compound	symmetry	system	functional	result
ZnY3N	Pmmm	on the lattice of MgY3N	PBEsol	lowest optical-branch frequency at the BZ center (negative for an imaginary mode) 62.91 cm⁻¹
SnSiGe2	Fmm2	+3% biaxial strain in the (010) plane	r²SCAN	d_max from Si to its first coordination shell 2.616 Å; strain perpendicular to the (010) plane -2.593 %
BeHgS2	I-42d	-	DD-RSH-CAM	computed VBM–CBM gap 2.74 eV
NaCeOsH6	F-43m	at 8 GPa	LDA	lowest optical-branch frequency at the BZ center (negative for an imaginary mode) 160.7 cm⁻¹
SrPt2Al	R-3m	-	LDA	atomic volume 20.9 Å³/atom
Sr2IrGe	Amm2	-	r²SCAN	ρ(300 K) 33.5 μΩ cm
Hf2ZrGa3Al6	Fmmm	+1.6% biaxial strain in the (001) plane	r2SCAN+SOC	density of states within about 0.4 eV of the Fermi energy 0.286 states/eV per atom; strain energy 7.871 meV atom⁻¹; avg. in-plane stress (+ = tension) 4.413 GPa
In2Te5	C2/m	+1.5% uniaxial strain along [010]	rVV10	lowest optical-branch frequency at the BZ center (negative for an imaginary mode) 32.60 cm⁻¹